HSE06+D3 run on SmOI (P4/nmm) finished: cell volume per atom = 23.4 Å³/atom
DFT (r2SCAN) run on Sc3VO (P4/mmm) finished: cell volume per atom = 17.6 Å³/atom
DFT (r2SCAN) run on NbSe (Fm-3m), spin polarisation off finished: cell volume per atom = 18.7 Å³/atom
r2SCANh run on Ba15FeP48 (P1) finished: cell volume per atom = 25.2 Å³/atom
hybrid DFT (HSE06) run on Y2Se3 (Fddd) finished: cell volume per atom = 29.1 Å³/atom
hybrid DFT (HSE06) run on Y2VO5 (C2/c) finished: cell volume per atom = 14.1 Å³/atom
r2SCAN+rVV10 run on CuRh2Sb (Fm-3m) finished: cell volume per atom = 14.5 Å³/atom
r2SCAN+rVV10 run on Mg3Te2Se (Cc) finished: cell volume per atom = 30.7 Å³/atom